* amorphous gallium zinc oxide with an atomic Ga:Zn ratio of 5:1, O atom (bonded to 2 Ga and 1 Zn; 3.45 Å from the defect) at interstitial H (charge +1; as a hydroxyl; nearest metals Ga at 2.5 Å, Ga at 2.6 Å, Ga at 3.1 Å, Ga at 3.4 Å and Ga at 3.5 Å): DFT-r2SCAN (remark: such values missed their lab check; a learned potential made the glass) quadrupole coupling C_Q of ¹⁷O 6.04 MHz, field-gradient asymmetry η 0.66
* monoclinic ZrO2, Tc_Zr, net magnetization 2 μB (q = +1), 3 μB (q = 0): DFT-HSE06 (remark: the host also self-traps holes; such barriers missed their lab check, and real ones can be far lower) Marcus capture barrier (hole capture at charge 0) 0.04 eV
* an N vacancy near the interface of Si3N4 on Si(111), 5.4 Å into the amorphous Si3N4 from interface 1, at a site bonded to 3 Si: DFT-HSE06 (remark: one site in one model; one charge is only metastable; this method missed its lab check; includes rebonding) mass-weighted displacement ΔQ between the charge states (+1/0) 11.3 amu^½ Å
* third intermediate in the aqueous cleavage of the Si-O bond of Si(OSiH3)2(O⁻)-OSiH3 (a cluster model of SiO2 in an alkali) by acid hydrolysis with H3O⁺, 3 further explicit waters, etchant at 1 mol/L, associative path; at this point: adduct: B3LYP-D4/C-PCM Si-O distance (bond to the leaving group) 2.020 Å
* α-cristobalite SiO2(101) with a single-silanol density of 4.9 nm⁻², band of the O-H stretch of OH bonded to Si (one mode per cell) at the reacting site before the step O-Ru(C5H5)* + HCOOH → O-Ru(O2CH)* + CpH (earlier: RuCp2 binds at O-H and loses Cp as CpH), simulation cell of 1.6 nm²: rev-vdW-DF2 (remark: such values missed their lab check in r2SCAN+rVV10) harmonic wavenumber 3631 cm-1
* reaction AlCpI2* → AlCpI* + I* on Al/Cu-terminated η2-CuAl(001) (axes b < c < a): r2SCAN+rVV10//rev-vdW-DF2 (remark: the same calculation in rev-vdW-DF2 missed its lab check; an adsorbate's ring lies on the surface, and has nearly left its metal; the barrier may be too low, as DFT didn't follow the whole path) activation barrier from the adsorbed reactant 0.37 eV
* clean Ru(0001) surface, band of the Ru-F stretch of F bonded to Ru and W (mixed with the Ru-W stretch of W bonded to four F and three Ru; one mode per cell) at the reacting site before the step WF4* → WF3* + F* (earlier: WF6 dissociates at its bond to F, then the fragment gives F to the face), simulation cell of 1.0 nm²: DFT-PBEsol (remark: not checked against measurements) infrared intensity (per cell, field normal to the surface) 4.2 km/mol
* Si(111) with a monolayer of H (one on each outermost Si atom), etch step H2O2(g) → H2O (near the surface, with no covalent bond to it) + O (on a further Si), with the surface's Si-Si parted, and Si-H formed (the first reaction of H2O2 near the Si-Si back bond of (*Si)3Si(OH)), in-plane cell area of 1.15 nm²: HSE06-D3(BJ)//r2SCAN+rVV10 (remark: its k-points omit Γ, so the gap may be too wide) computed gap of the thin slab with its surface states (before the step) 1.84 eV, highest occupied level of the slab (before the step, relative to vacuum) -5.22 eV, lowest unoccupied level of the slab (before the step, relative to vacuum) -3.37 eV, computed gap of the thin slab with its surface states (at the transition state) 0.66 eV, computed gap of the thin slab with its surface states (with the products adsorbed) 1.83 eV
* cyclo[CCHCHCHCHCH](ads) → cyclo[CCCHCHCHCH](ads) + H(ads) over Si-terminated Mo5Si3 (110): rev-vdW-DF2 (remark: not checked against measurements) reaction energy (each species adsorbed separately) -0.53 eV
* SiO2 on GaN(1-100), Ga atom (bonded to 1 O at 1.81 Å and 3 N at 1.85 to 2.00 Å; 1.8 Å from the defect's centre; 0.8 Å into the GaN from the interface) at an N dangling bond (backed by three Ga) (charge -1; 0.8 Å into the GaN from the interface) in a stack: DFT-HSE06 (remark: one small model of the interface) intrinsic-atomic-orbital (IAO) charge of Ga (ground state) 0.95 e
* substitutional P on the Si site with added H near the Si2N2O/Si(001) interface, 3.5 angstroms inside the silicon from interface 1: DFT-HSE06 (remark: one site in one model; includes a wider rearrangement of the stack; an unsure charge correction; not checked against measurements) binding energy (positive if bound) relative to interstitial H 8.4 Å into the Si (Fermi level at the VBM of Si) 2.17 eV, binding energy (positive if bound) relative to interstitial H 8.4 Å into the Si (Fermi level at mid-gap of Si) 2.17 eV, binding energy (positive if bound) relative to interstitial H 8.4 Å into the Si (Fermi level at the CBM of Si) 2.01 eV
* step RhCl(CO)2* + Si* → Rh(CO)2* + SiCl* on Rh(211) with a preadsorbed Si coverage of 3.7 nm⁻², A = 1.07 nm²: RPBE//rev-vdW-DF2 (remark: the clean surface's value is doubtful) energy of the transition state less that on the clean surface, both relative to the gas -0.40 eV
* SiMe3(NHSiMe3) adsorbed on bare TiN(111), ending in Ti, coverage 0.68 per nm², reacted: split into Si2C6H13N (on Ti) and 6 × H (on Ti), 6 C-H bonds opened: r2SCAN+rVV10 (remark: this method missed its lab check; the slab's magnetism is unchecked; the slab's magnetism is probably much exaggerated; other products may be lower) reactive adsorption energy from the gas (negative if exothermic) -7.01 eV
* excess oxygen atom in a-Mo36Si18N46, mean of the per-cell values: DFT-r2SCAN (remark: not checked against measurements; the glass itself settled at a saddle, which makes this unsure; a learned potential made the glass) zero-point correction to the activation energy of permeation (from triplet O2 gas) 0.03 eV
* MgO in Fm-3m, Ti on Mg's site next to a vacancy of O, charge 0, spin 1, about C4v symmetry, nucleus: O with 6 Mg at 2.09 to 2.12 Å, 3.59 Å from the atom with the most spin, mean of 4 alike: DFT-HSE06 isotropic ¹⁷O hyperfine coupling a -2.49 MHz, axial ¹⁷O hyperfine coupling b (A∥ = a + 2b) -0.72 MHz, quadrupole coupling eQVzz/h of ¹⁷O -0.03 MHz, net spin on the atom (in its Voronoi cell) 0.007 electrons, net s spin on the atom (in its PAW sphere) 0.001 electrons, net p spin on the atom (in its PAW sphere) 0.005 electrons
* amorphous indium zinc oxide with an atomic In:Zn ratio of 1:2, O atom (bonded to 1 In and 3 Zn; to 4 Zn without the defect; 2.11 Å from the defect) at an O vacancy (charge +2; the missing O was bonded to 1 In and 3 Zn; nearest metals Zn at 1.6 Å, Zn at 2.2 Å, Zn at 2.2 Å, In at 3.2 Å and In at 3.3 Å): DFT-r2SCAN (remark: such values missed their lab check; a learned potential made the glass; includes a lasting rearrangement of the glass) quadrupole coupling C_Q of ¹⁷O 2.03 MHz, field-gradient asymmetry η 0.47